DFT results

1. PtGe2 [Pnnm], (010) surface, 9.4 Å film: rSCAN vacuum work function 4.8 eV
2. L12 Ir3Zr [Pm-3m], (111) face, 6.9 Å film: BLYP vacuum work function 4.2 eV
3. tetragonal platinum(II) oxide, (101) face, 5.3 Å film: DFT-HSE06 (remark: doubtful) vacuum work function 5.8 eV
4. ZnCo [P-6m2], (11-20) face, 6.4 Å film: DFT-PBEsol vacuum work function 4.2 eV
5. MoW2N3 [Cm], (010) face, 8.6 Å film: r2SCAN+D3(BJ)-ATM vacuum work function 4.5 eV
6. NbW2SiGe5 [Cm], (010) surface, 9.3 Å film: DFT-PBE vacuum work function 4.3 eV
7. monoclinic tricobalt tetraselenide, (001) face, 10.6 Å film: DFT (LDA) vacuum work function 5.2 eV
8. AlNaGe [P4/nmm], (100) face, 6.3 Å film: DFT-PBE vacuum work function 3.7 eV
9. ruthenium diboride, (100) film, about 7 Å thick, with Ir for the outermost Ru: DFT-PBEsol vacuum work function 5.3 eV
10. vanadium dioxide(R), (001) face, 5.6 Å film: DFT-PBEsol vacuum work function 4.8 eV [experiment: VO2 (P21/c): work function = 4.81 eV]
11. dinickel silicide [Fm-3m], (110) face, 16.9 Å film: DFT-r2SCAN vacuum work function 4.9 eV [experiment: Ni2Si (Pnma): work function = 4.9 eV]
12. HfSTe [P3m1], sheet, 1 layer: PBE+D3(BJ) (remark: doubtful) vacuum work function 4.6 eV
13. NiTiSi2 [Pmn2_1], (100) face, 5.7 Å film: DFT-PBEsol vacuum work function 4.5 eV
14. beta-molybdenum diboride, (11-20) face, 6.0 Å film: DFT-PBE vacuum work function 4.8 eV
15. titanium monosilicide [Cmmm], (010) face, 6.3 Å film: DFT-PBE vacuum work function 3.6 eV
16. breithauptite (nickel antimonide), (11-20) face, 3.9 Å film: r2SCAN+rVV10 vacuum work function 4.4 eV
17. Al2VSc [Pmmm], (110) face, 9.1 Å film: DFT-r2SCAN vacuum work function 3.9 eV
18. hafnium digermanide [Cmcm], (001) face, 7.5 Å film: DFT-r2SCAN vacuum work function 4.3 eV
19. tellurium-I, (0001) face, 9.9 Å film: DFT-r2SCAN vacuum work function 4.7 eV [experiment: Te (P3121): work function = 4.8 eV (photoelectric)]
20. tungsten diselenide, neutral W vacancy defect in a sheet, 36-atom cell: DFT-PBE vacuum work function 4.8 eV
21. PtSnS2SeTe [Pm], sheet, 2 layers: PBE+D3(BJ) (remark: doubtful) vacuum work function 4.3 eV
22. Hf4N3 [R3m], (11-20) face, 4.8 Å film: DFT-r2SCAN vacuum work function 3.5 eV
23. IrAl [R-3m], (11-20) face, 4.2 Å film: DFT-r2SCAN vacuum work function 4.4 eV
24. In2Au [P4/nmm], (100) face, 8.9 Å film: DFT-PBEsol vacuum work function 4.2 eV